Q: What does DFT-HSE06 give for rhombohedral TiIn2RbCl6 (space group R3) ((0001) biaxial strain, ε = +1.5%) (remark: doubtful: the cells may be in different spin or electronic states, so their differences needn't come from the stated change)?
A: The largest spin moment on one atom is 0.887 μB.

Task: estimate the optB88-vdW result for orthorhombic Pt4ScMgGe2 (space group Amm2).
Answer: density of states within about 0.2 eV of the Fermi level 0.330 states/eV per atom

Q: What does SG4 give for rhombohedral MoTa4 (space group R-3m)?
A: The elastic constant C33 is 343.2 GPa, the elastic constant C44 is 81.45 GPa, the Poisson's ratio (Hill average) is 0.344, the longitudinal speed of sound in a polycrystal is 4.528 km/s, the transverse speed of sound in a polycrystal is 2.210 km/s and the elastic Debye temperature is 286.4 K.

Q: What does vdW-DF-cx give for orthorhombic PtCr2B2 (space group Immm) (remark: not the ground state; doubtful)?
A: The density of states within about 0.2 eV of the Fermi level is 0.738 states/eV per atom.

Q: What does SevenNet-0 (machine-learned potential) give for orthorhombic Ni5PdFe2 (space group Pmmm)?
A: The lowest optical phonon at the zone centre (negative if imaginary) is 98.61 cm⁻¹.

Task: estimate the OFR2 result for Hf2CS MAX phase (space group P63/mmc).
Answer: density of states within about 0.2 eV of the Fermi level 0.178 states/eV per atom

Task: estimate the DFT-r2SCAN result for monoclinic Pt4SrSb6 (space group C2/c).
Answer: mean distance from the Sb site to its 4 nearest neighbours 2.698 Å

Q: What does SG4 give for tetragonal AlPd6Ta (space group P4/mmm)?
A: The density of states within about 0.2 eV of the Fermi level is 0.121 states/eV per atom.

Q: What does TASK give for tetragonal LiNa2PSe4 (space group I-4)?
A: The mean electron effective mass is 0.76 electron masses.

Q: What does DFT-HSE06 give for orthorhombic CoW5Ta6 (space group Immm)?
A: The volume is 16.4 Å³ per atom.

Q: What does PET-MAD-S 1.6 (machine-learned potential) give for rhombohedral W2Zr5 (space group R-3m)?
A: The volume is 20.8 Å³ per atom.

Task: estimate the DFT-PBEsol result for ScNiBi2 (space group P4/nmm) (at 0.5 GPa).
Answer: density of states within about 0.2 eV of the Fermi level 0.630 states/eV per atom

Task: estimate the DFT-r2SCAN result for tetragonal In2Cu2NiAuZr2 (space group P-4m2).
Answer: density of states within about 0.2 eV of the Fermi level 0.222 states/eV per atom, shear modulus (Hill average) 50.51 GPa, Young's modulus (Hill average) 135.1 GPa, elastic constant C11 220.1 GPa, elastic constant C12 71.57 GPa and elastic constant C13 122.5 GPa

Task: estimate the DFT-PBEsol result for K2OsRuF12 (space group C2).
Answer: density 3.317 g/cm³, mean distance to the nearest neighbour 1.976 Å, lattice constant a 12.25 Å, lattice constant b 9.655 Å, lattice constant c 5.689 Å and β of the conventional cell 117.2 °

Task: estimate the DFT-PBEsol result for orthorhombic Pd2Nb (space group Immm) (under 9 GPa pressure).
Answer: volume 14.7 Å³ per atom

Q: What does DFT-r2SCAN give for PbGe3C2 (space group P3m1) (-1.5% biaxial strain in the (11-20) plane)?
A: The lattice constant a is 3.641 Å, the lattice constant c is 9.042 Å, the density is 7.101 g/cm³, the mean distance to the nearest neighbour is 2.043 Å, the shortest distance from Ge to its first shell of neighbours is 1.936 Å and the longest distance from Ge to its first shell of neighbours is 2.200 Å.

Q: What does PET-MAD-S 1.6 (machine-learned potential) give for rhombohedral AlInO3 (space group R3c) ((0001) biaxial strain, ε = -1.5%)?
A: The volume is 10.0 Å³ per atom.

Q: What does HSE12 give for Al2Ga2SSe5 (space group P-3m1) (remark: doubtful)?
A: The calculated band gap is 0.57 eV.

Q: What does HSE12s give for orthorhombic Pd4Hf3Si4 (space group Immm)?
A: The calculated band gap is 0.00 eV.

Task: estimate the DFT-PBEsol result for orthorhombic CuCoFe2B4 (space group Imm2).
Answer: longest distance from Fe to its first shell of neighbours 2.160 Å

Task: estimate the DFT-PBEsol result for Gd2Pd6In (space group P-3m1).
Answer: formation energy -0.71 eV per atom

Q: What does r²SCAN-L give for orthorhombic PbAsSe (space group Pnna) (remark: doubtful: it includes the strain energy of another functional's geometry)?
A: The formation energy is -0.06 eV per atom.

Task: estimate the DFT-r2SCAN result for cubic Nb15Ti (space group Pm-3m) ((110) in-plane biaxial strain of +2.4%, no out-of-plane cell relaxation).
Answer: density of states within about 0.4 eV of the Fermi level 1.470 states/eV per atom, energy relative to the unstrained cell 22.61 meV/atom and mean in-plane stress, positive in tension 7.666 GPa

Q: What does DFT-r2SCAN give for In5AlP3Sb3 (space group Amm2) (+2.4% uniaxial strain along [010])?
A: The density of states within about 0.4 eV of the Fermi level is 0.347 states/eV per atom, the energy relative to the unstrained cell is 4.676 meV/atom and the uniaxial stress, positive in tension is 2.516 GPa.